First-principles data

According to r²SCAN+rVV10, Ga$_2$C$_3$N$_6$ in R-3c, No. 167 has a total magnetic moment per atom of 0.00 Bohr magnetons per atom.
According to r²SCAN, GaGe$_3$N$_5$ in Pna2$_1$, No. 33 has a total magnetic moment per atom of 0.00 Bohr magnetons per atom.
According to r²SCAN, Sn$_2$LiK$_4$N$_3$ in P4$_1$2$_1$2, No. 92 has a total magnetic moment per atom of 0.10 Bohr magnetons per atom.
According to HSE, Fe$_2$ZnS$_4$ in Pc, No. 7 has a total magnetic moment per atom of 0.00 Bohr magnetons per atom.
According to r²SCAN, IrHfPtO$_6$ in P4$_2$nm, No. 102 has a total magnetic moment per atom of 0.11 Bohr magnetons per atom.
At the r²SCAN level, Al$_2$AgFe in Fm-3m, No. 225 shows a total magnetic moment per atom of 0.00 Bohr magnetons per atom.
At the r²SCANh level, FeBiSiO$_5$ in Cc, No. 9 shows a total magnetic moment per atom of 0.00 Bohr magnetons per atom.
At the r²SCAN level, TiGeF$_6$ in R3, No. 146 shows a total magnetic moment per atom of 0.00 Bohr magnetons per atom.